{"formula": "hexagonal thallium gallium telluride (TlGaTe2)", "sg": "#187", "xc": "vdW-DF", "remark": "doubtful: it includes the strain energy of another functional's geometry", "formation enthalpy [eV/atom]": -0.16}